Computed values

Q: What does r2SCAN with half a core hole give for the O atom (of those within 4 Å) whose 1s level changes most at an O vacancy (charge 0) in amorphous In-Ga-Zn oxide (In:Ga:Zn = 1:3:6) (remark: such values missed their lab check; a learned potential made the glass; some sites may ionize in a larger cell; some sites include a lasting rearrangement of the glass)?
A: The 1σ of the O K-edge XANES centroid (N = 33 sites) is 0.28 eV, the E_centroid (O K-edge XAS, 528–548 eV, 1 eV broadening, calibrated to expt. ZnO peak, avg. of the 3 sites bonded to 1 Ga + 2 Zn) is 538.92 eV, the E_centroid (O K-edge XAS, 528–548 eV, 1 eV broadening, calibrated to expt. ZnO peak, avg. of the 9 sites bonded to 1 Ga + 3 Zn) is 538.99 eV, the O K-edge XAS centroid (528–548 eV, 1 eV broadening, calibrated to the measured ZnO peak, averaged over the 5 O sites bonded to 1 In, 1 Ga and 2 Zn) is 538.78 eV and the E_centroid (O K-edge XAS, 528–548 eV, 1 eV broadening, calibrated to expt. ZnO peak, avg. of the 3 sites bonded to 1 In + 3 Zn) is 538.61 eV.